Relaxed structures from a DFT study of Al on In's site near the interface of amorphous HfO2 on amorphous In3GaZn2O8

They can include metastable forms and reference structures, such as a clean host or a free molecule. Learned potentials proposed many of the starting structures, and made any amorphous part.

A periodic cell (AlGa20Hf80In59O320Zn40), relaxed in HSE06:
520
Lattice="11 11 0 -11 11 0 0 0 26.6804" pbc="T T T"
O -5.812 14.386 0.066
In 1.764 20.101 0.219
O 4.301 5.874 0.329
In 1.675 9.266 0.265
O 4.161 16.689 0.35
O -6.005 11.031 0.526
O 4.953 11.075 0.584
Al -1.198 12.361 0.592
O -7.441 8.267 0.75
O 3.447 8.33 0.731
O -0.766 16.192 0.748
Ga 0.826 4.03 0.757
Ga 0.49 14.849 0.801
In -1.376 1.82 0.944
O -0.5 5.363 0.949
O 0.637 18.402 0.945
O 0.392 7.764 1.097
Zn -6.037 12.826 1.168
Zn 4.935 12.919 1.167
O 0.379 13.081 1.315
O -4.006 5.276 1.421
Zn -4.092 7.337 1.366
Zn 6.924 7.479 1.446
O 7.42 9.639 1.446
O -3.581 9.729 1.424
O -3.977 16.428 1.399
O -2.164 7.343 1.551
O -2.056 18.375 1.581
In -1.401 9.372 1.771
In -1.433 20.421 1.796
O 0.686 20.998 1.831
O 0.586 2.505 1.882
In -9.15 11.817 1.918
O 1.913 5.014 1.972
In -6.051 9.533 1.961
In 4.785 9.54 1.984
O 0.718 10.136 1.967
Zn -5.244 15.135 2.037
In 3.641 6.542 2.128
Zn -3.68 11.58 2.061
In 3.759 17.564 2.131
Zn 7.18 11.437 2.177
O -1.656 11.495 2.189
In 1.789 11.936 2.207
In -2.131 5.269 2.372
Ga 0.699 6.418 2.376
O -4.516 13.333 2.423
O 1.374 15.548 2.357
In -2.172 16.252 2.378
Ga 0.743 17.325 2.414
O 9.224 11.409 2.486
O -7.524 13.068 2.466
O 3.471 13.165 2.515
O 6.394 13.293 2.526
Zn 5.906 15.137 2.484
O -1.838 3.204 2.773
O -5.549 7.621 2.775
O 5.359 7.654 2.764
O -7.916 10.311 2.926
O 3.093 10.401 3.034
O -1.712 14.323 3.002
Zn 3.033 3.784 3.273
O 4.611 5.005 3.347
O 2.08 7.296 3.269
O 2.141 18.189 3.26
O 5.788 10.724 3.519
O -5.216 10.76 3.503
Zn 3.001 14.773 3.486
O 4.535 16.032 3.453
O -0.559 6.047 3.655
In 1.504 9.173 3.724
O -0.533 17.026 3.681
In 1.528 20.122 3.69
O -0.824 9.207 3.877
Zn -6.84 11.77 3.859
Zn 4.25 11.844 3.865
Zn -3.277 13.542 3.913
O -0.734 20.091 3.893
In 0.005 3.286 3.986
Zn 7.747 13.406 3.969
O 0.705 12.527 4.139
In 0.014 14.747 4.127
O -3.151 5.636 4.239
O 0.657 1.228 4.285
In -1 11.316 4.326
O -3.103 16.685 4.291
In 9.924 11.094 4.544
In 5.769 6.543 4.626
In -5.206 6.606 4.708
In -1.783 7.458 4.671
In -1.812 18.43 4.697
O 1.836 3.956 4.753
O -2.935 11.739 4.838
O -3.735 8.129 4.901
O 7.235 8.128 4.854
O 8.003 11.676 4.961
O 1.906 14.894 5.072
In -4.331 10.011 5.253
In 6.589 9.957 5.323
O -7.542 12.323 5.506
O 3.489 12.387 5.494
O -1.19 3.668 5.62
O 3.829 6.882 5.649
O -9.166 9.213 5.729
O 1.819 9.178 5.739
O -3.896 14.132 5.686
O 7.066 14.095 5.687
O 3.86 17.934 5.697
Ga -2.902 4.651 5.839
O -1.153 14.868 5.793
Ga -2.912 15.709 5.917
In 2.594 5.245 6.201
In -9.475 12.12 6.248
In 1.534 12.454 6.173
O -6.243 9.743 6.283
O 4.685 9.74 6.298
O -4.689 5.501 6.374
O -0.255 11.206 6.387
In 2.659 16.333 6.376
O -4.707 16.525 6.361
O -1.114 7.989 6.543
Ga 3.347 8.438 6.509
Ga -7.619 8.506 6.532
O 10.661 11.008 6.535
O -1.13 18.933 6.576
Zn 0.274 9.299 6.897
Ga -6.727 11.426 6.91
Ga 4.203 11.426 6.913
In -3.326 12.459 6.887
Zn -5.486 14.603 6.874
Zn 5.521 14.596 6.925
In 7.608 12.423 6.965
Zn 0.325 20.145 6.991
O -3.531 10.407 7.146
O 7.404 10.362 7.208
O -2.16 5.335 7.409
O -5.403 12.586 7.369
O 5.545 12.571 7.406
O 3.821 4.241 7.482
O 1.024 5.511 7.471
In -0.423 3.976 7.648
O 3.868 15.274 7.597
O -2.281 16.359 7.572
O 1.027 16.614 7.551
In -0.421 15.077 7.762
O 0.846 2.245 7.908
Ga -1.841 7.069 7.915
O -8.262 11.275 7.889
O 2.682 11.37 7.896
O 0.862 13.36 7.947
Ga -1.88 18.095 7.988
O -1.922 2.303 8.064
O -1.916 13.328 8.073
Zn -4.619 6.06 8.187
Zn -4.597 17.045 8.189
O 2.862 8.115 8.261
O 2.863 19.129 8.263
In -0.632 11.649 8.513
In 10.309 11.57 8.568
O -3.455 7.577 8.714
O 7.506 7.599 8.771
O 0.467 9.809 8.803
O -4.677 15.071 8.819
O 6.363 15.085 8.833
Zn 1.477 6.745 8.95
O 0.49 20.756 8.872
In -3.945 9.7 9.043
In 7.014 9.693 9.107
Zn 1.487 17.777 9.055
O -0.588 7.03 9.268
O -0.614 18.042 9.328
Zn 5.421 12.316 9.419
Zn -5.558 12.361 9.387
Zn -8.874 12.947 9.353
Zn 2.169 12.946 9.352
In 4.295 4.475 9.527
In -8.361 9.807 9.521
In 2.611 9.815 9.489
O -5.964 10.419 9.536
O 4.974 10.393 9.585
In 4.353 15.473 9.636
In -2.958 3.345 9.744
O 9.044 10.039 9.737
O -1.948 10.06 9.7
O 7.292 12.216 9.716
O -3.703 12.255 9.734
O -0.962 4.238 9.772
O -5.704 6.43 9.846
O 5.273 6.41 9.834
In -2.983 14.356 9.753
O -0.968 15.253 9.832
O -7.016 13.461 9.875
O 4.011 13.46 9.92
O 2.653 5.67 10.234
Ga -0.498 8.826 10.218
O 2.685 16.677 10.286
Ga -0.501 19.812 10.279
O -0.572 1.199 10.515
O -0.554 12.215 10.494
O 1.318 8.078 10.663
O -8.686 11.46 10.73
O 2.325 11.453 10.735
O 1.323 19.04 10.733
Ga -1.195 5.912 10.757
Ga -1.217 16.92 10.816
In -3.97 7.081 10.977
In 6.996 7.069 10.998
In 3.779 7.194 11.104
O -4.34 9.096 11.126
O 1.648 2.97 11.169
O -2.982 5.281 11.16
In -7.196 7.201 11.152
O 6.623 9.089 11.167
In -2.447 11.575 11.229
O 1.665 13.976 11.203
O -3.004 16.275 11.178
O -1.83 7.674 11.306
In 8.532 11.577 11.254
O -1.858 18.673 11.36
O -7.404 9.17 11.511
Ga -5.815 10.154 11.5
In -0.387 3.033 11.576
O 3.549 9.143 11.569
Ga 5.135 10.131 11.553
In -0.377 14.03 11.59
O -2.486 2.705 11.753
Zn -10.235 11.384 11.849
Zn 0.763 11.388 11.828
O -2.471 13.704 11.766
In -7.437 12.923 11.913
In 3.563 12.922 11.939
O 4.039 4.067 12.102
In 2.032 4.789 12.09
O -0.126 5.234 12.147
O -0.199 9.699 12.063
O 4.066 15.084 12.106
In 2.042 15.794 12.128
O -0.2 20.69 12.1
O -5.577 11.891 12.216
O 5.421 11.881 12.235
O -0.121 16.245 12.186
O 5.396 6.757 12.547
O -5.573 6.76 12.551
In 1.335 8.337 12.75
In 1.308 19.314 12.805
Zn -2.954 4.221 12.888
Zn -2.962 15.2 12.904
O -2.924 10.709 13.013
O 8.068 10.709 13.033
O -0.18 1.516 13.149
In -1.865 8.802 13.07
In -1.884 19.805 13.111
O 2.58 6.594 13.153
O -0.161 12.51 13.151
O 2.613 17.607 13.185
Ga 4.97 5.099 13.263
Ga 4.995 16.109 13.279
O -8.391 12.004 13.548
O 2.626 12.011 13.572
O -5.789 9.867 13.669
O 5.204 9.858 13.689
O -0.288 7.497 13.834
O -4.617 15.091 13.796
O 6.4 15.089 13.801
O 1.225 3.929 13.932
O -0.309 18.491 13.881
Zn 5.861 8.046 13.992
Zn -5.112 8.068 13.978
O 1.236 14.937 13.964
O -3.254 7.755 14.094
O 7.723 7.758 14.124
Hf -4.632 11.421 14.201
Hf 6.362 11.413 14.219
Zn -7.62 10.375 14.326
Zn 3.372 10.369 14.34
O -1.801 4.601 14.4
Hf -0.025 5.587 14.351
O -1.813 15.597 14.419
Hf -0.036 16.575 14.384
O 2.233 8.774 14.634
Hf 1.188 2.036 14.673
O -8.764 8.772 14.661
Zn -1.206 11.727 14.69
Zn 9.786 11.735 14.696
Hf 1.193 13.027 14.688
O 4.313 5.305 14.999
O 4.324 16.299 15.01
O -5.793 12.921 15.088
O 5.209 12.921 15.103
Hf 3.121 7.004 15.331
Hf 3.139 17.995 15.348
O -10.509 10.952 15.388
O 0.5 10.957 15.398
O -2.919 11.447 15.383
O 8.078 11.438 15.398
Zn -2.71 6.718 15.564
Zn -2.718 17.714 15.581
O -0.561 2.441 15.653
O -6.103 7.979 15.662
O 4.883 7.976 15.686
O -0.559 13.441 15.653
O 1.483 5.9 15.802
Hf -5.189 14.898 15.768
Hf 5.826 14.886 15.773
O 1.482 16.924 15.827
O -0.988 5.952 16.238
O -5.126 10.77 16.189
O 5.871 10.771 16.204
O -8.542 13.37 16.223
O 2.467 13.371 16.237
O -7.877 10.719 16.287
O 3.126 10.711 16.303
O -0.999 16.947 16.262
Hf -1.744 3.871 16.42
O -4.037 5.438 16.381
O -3.526 13.802 16.38
O 7.489 13.799 16.385
Hf -1.753 14.855 16.434
O -4.058 16.448 16.386
Hf -9.627 9.742 16.668
Hf 1.375 9.735 16.685
Hf -6.651 12.212 16.845
Hf 4.342 12.211 16.858
O -3.365 7.925 17.061
O 7.632 7.935 17.078
O 2.456 7.822 17.23
Hf -5.189 8.93 17.197
Hf 5.804 8.935 17.213
Hf -3.222 11.91 17.31
Hf 7.782 11.909 17.322
O -6.343 14.378 17.336
O 4.676 14.387 17.35
O 2.5 18.831 17.278
O -0.208 8.286 17.377
O -0.204 19.289 17.385
O 0.137 4.104 17.587
Hf 0.654 6.415 17.625
O 0.134 15.107 17.596
Hf 0.638 17.416 17.649
O -1.538 10.683 17.668
O 9.469 10.68 17.67
Hf 2.016 3.304 17.905
Hf 2.006 14.308 17.914
O -2.361 4.651 18.208
O -1.756 13.077 18.23
O -2.373 15.65 18.211
O -1.758 2.068 18.255
Hf -3.918 6.012 18.348
Hf -1.961 8.803 18.331
O -5.059 12.266 18.332
O 5.938 12.27 18.34
Hf -1.964 19.807 18.347
O -5.694 7.379 18.421
Hf -3.921 17.014 18.352
O 5.311 7.398 18.454
O -6.508 9.882 18.527
O 4.5 9.895 18.547
O -3.786 10.013 18.514
O 7.22 10.027 18.539
O -9.711 10.669 18.473
O 1.284 10.667 18.488
O 2.187 5.172 18.699
O -7.639 12.881 18.683
O 3.359 12.892 18.694
O 2.179 16.174 18.714
O 0.894 2.13 19.125
O 0.894 13.131 19.128
Hf -0.514 0.56 19.231
Hf -0.522 11.562 19.233
O -5.045 15.81 19.312
O 5.988 15.803 19.348
Hf -0.946 3.666 19.424
Hf -7.395 8.131 19.368
Hf 3.656 8.152 19.449
Hf -0.958 14.665 19.432
O -0.302 5.871 19.495
O -2.643 7.176 19.49
Hf -5.763 13.995 19.458
Hf 5.233 13.995 19.457
O -0.319 16.865 19.504
O -2.648 18.182 19.501
O 1.491 18.709 19.742
O 1.535 7.718 19.751
O -0.979 9.478 19.98
Hf -5.114 10.681 20.02
Hf 5.888 10.718 20.044
O -0.991 20.492 20.006
Hf -8.496 11.665 20.09
Hf 2.478 11.695 20.115
O 6.804 13.415 20.532
O -4.174 13.466 20.513
Hf 1.542 5.766 20.623
Hf 1.518 16.768 20.631
O -1.163 1.933 20.712
O -2.295 4.475 20.719
O 3.635 6.537 20.675
O -8.279 9.697 20.732
O -6.482 12.019 20.735
O -1.175 12.937 20.69
O -2.307 15.491 20.711
O 3.617 17.564 20.655
O 2.708 9.731 20.765
O 4.49 12.033 20.753
O -5.921 9.014 20.911
O 5.052 9.045 20.938
O 0.491 3.982 21.023
O -10.352 11.179 21
O 0.618 11.18 21.018
Hf -1.691 6.311 21.125
O 0.456 14.99 21.05
Hf -1.7 17.319 21.134
Hf 0.71 9.061 21.161
O -6.698 14.672 21.181
O 4.276 14.681 21.157
Hf 0.709 20.069 21.185
O -3.669 10.625 21.354
O 7.308 10.634 21.404
O -8.685 12.906 21.729
O 2.266 12.93 21.753
O 0.12 6.945 21.87
O 0.101 17.974 21.877
Hf -3.509 14.491 22.013
Hf 7.482 14.468 22.008
Hf 0.335 2.141 22.07
O -2.976 7.548 22.085
Hf 0.273 13.146 22.124
O -2.948 18.594 22.094
Hf 4.375 16.488 22.224
Hf 4.372 5.472 22.269
O -4.611 5.169 22.424
O -4.612 16.201 22.387
O 2.251 5.578 22.532
O 2.246 16.621 22.523
Hf -7.094 9.104 22.588
Hf 3.872 9.173 22.632
Hf -2.819 9.468 22.614
O -0.801 9.325 22.725
Hf 8.225 9.508 22.653
Hf -6.828 13.12 22.674
Hf 4.109 13.175 22.684
O 1.946 8.546 22.824
O 1.962 19.544 22.81
O -0.763 20.401 22.8
O -2.15 5.311 23.058
O -6.775 10.989 23.135
O -2.173 16.315 23.056
O 4.125 11.092 23.172
O -4.785 13.287 23.227
O -2.044 13.559 23.219
O -2.142 2.587 23.302
O -6.216 7.332 23.274
O 4.76 7.393 23.268
O 6.166 13.343 23.279
O 4.013 15.067 23.649
O 0.614 0.66 23.723
O -6.93 15.007 23.69
O 0.394 3.221 23.816
Hf -3.74 6.535 23.806
Hf 1.341 6.822 23.805
O 0.565 11.646 23.771
Hf -3.752 17.571 23.772
Hf 1.321 17.849 23.8
O 0.437 14.227 23.855
O -3.756 8.602 24.226
O 7.28 8.635 24.239
O -2.381 10.82 24.202
O 8.611 10.881 24.27
Hf -1.288 15.159 24.542
Hf -1.325 4.195 24.569
Hf -0.478 10.116 24.598
Hf -3.401 12.661 24.625
O -7.774 12.777 24.59
Hf 7.511 12.672 24.676
O 3.181 12.932 24.669
Hf -0.471 21.238 24.694
O 3.736 9.235 24.849
O -0.049 5.852 24.904
O -7.259 9.145 24.86
O -0.11 16.89 24.853
O 5.715 5.83 24.99
O 2.817 6.288 25.025
O -4.842 11.209 24.99
O 6.12 11.167 24.979
O 2.787 17.28 25.021
O -5.225 5.815 25.066
O 0.59 8.421 25.219
O 0.593 19.488 25.217
Hf 1.165 1.897 25.252
Hf -6.881 11.067 25.273
Hf 4.091 11.159 25.306
O -3.146 14.56 25.258
Hf 1.097 12.801 25.384
O -3.011 3.466 25.512
O -2.548 6.173 25.451
O -2.627 17.272 25.462
Hf 3.844 4.402 25.645
Hf -6.522 7.33 25.596
Hf 4.473 7.438 25.591
Hf 3.636 15.254 25.601
Hf -3.674 9.837 26.013
Hf 7.323 9.855 26.032
O -1.723 9.045 26.149
O -0.752 13.783 26.059
O -0.169 0.585 26.188
O -0.423 3.125 26.209
O -0.213 11.289 26.204
O -1.67 20.122 26.219
O 2.153 3.519 26.252
Zn -4.36 4.576 26.324
Hf -0.958 7.062 26.345
O 1.886 14.595 26.288
Zn -4.126 15.84 26.258
O 2.316 11.254 26.436
O 5.122 14.195 26.441
Hf -0.975 18.058 26.356
O -4.941 8.279 26.542
O 6.045 8.318 26.529
O -8.648 11.204 26.498
O -2.862 11.955 26.566
O 7.931 11.936 26.66
